First-principles data

| Compound | Space group | Case | Theory | Remark | Substitution energy [eV] |
|---|---|---|---|---|---|
| Fe2Si | P-3m1, trigonal | Ge_Si center, site fraction 1/12 | HSE06 | doubtful: it includes the strain energy of another functional's geometry | 0.58 |
| LiMnPO4 | Cmcm | Fe substituting for Mn, 1 in 4 | HSE06 | not the ground state; doubtful: it includes the strain energy of another functional's geometry | 0.75 |
| Co3Si2 | P-3m1 | Sb substituting for Si, 1 in 12 | WC | doubtful: it includes the strain energy of another functional's geometry | 2.77 |
| LaRh3 | C2/m, monoclinic | Ir_Rh center (site 3 of 3), site fraction 1/27 | PET-MAD-S 1.6 (machine-learned potential) | - | -0.06 |
| AuRhV3 | I4mm, tetragonal | Mn_Rh center, site fraction 1/5 | PBEsol | - | 0.93 |
| BaCu3O4 | Cmmm | Mg substituting for Cu (site 1 of 2), 1 in 12 | PBEsol | - | -3.15 |
| TaNbMoMn | P4mm | Fe substituting for Mn, 1 in 8 | r2SCAN+rVV10 | - | 0.31 |
| AlAs3In2 | P63mc, hexagonal | Cd_In center (site 1 of 2), site fraction 1/16 | r2SCAN+D3(BJ) | - | 0.94 |